First-principles data

Within PBE, a 2D sheet of In$_4$Te$_3$S is found to have an energy of mixing from InS and InTe as such sheets of 7.521 meV/atom.